First-principles data

rev-vdW-DF2 predicts that Ru(acac)2(CO)2* → Ru(acac)(CO)2* + acac* (acac = acetylacetonate) on Ru(10-15) with a preadsorbed B layer of 10.6 per nm² (1.69 nm² cell, acac: acetylacetonate) (remark: the barrier may be too high, as the path starts above the reactants' lowest state; the surface itself rearranges; the search may have missed a lower arrangement of the layer; DFT didn't follow the whole path) has a Ru-O distance in the transition state (breaking bond) of 2.09 Å, a magnitude of the transition state's imaginary frequency (rigid slab) of 13 cm-1, a net Bader charge on the adsorbate in the transition state of -0.36 e and a zero-point correction to the forward barrier of -0.04 eV.